## thermal ALD of Mo on Mo(110) using Mo(C6H6)2 and O2, doses: 10 Pa for 2 s then 100 Pa for 10 s, with 5 s purges
a mean-field microkinetic model on r2SCAN+rVV10//rev-vdW-DF2 (worse than guessing on published processes) results
remark: this model missed its lab check; the model has no sink for the precursor's carbon, so any that stays limits growth; saturation is unsure, as dense layers rebuild the surface; unlimited, CVD-like growth from an endless supply of gas, with solid MoC favoured; may be a numerical spike
net growth per cycle (GPC) of Mo at 400 °C: 38 atoms/nm²